DFT results

## α-Al2O3 [R-3c], Mg on Al's site next to N on O's site, charge +3, spin 1/2, about C1 symmetry, nucleus: O with 1 N at 1.35 Å and 3 Al at 1.97 to 2.15 Å, 1.35 Å from the atom with the most spin
hybrid DFT (HSE06) results
p-orbital spin population in the atom's PAW sphere: 0.071 electrons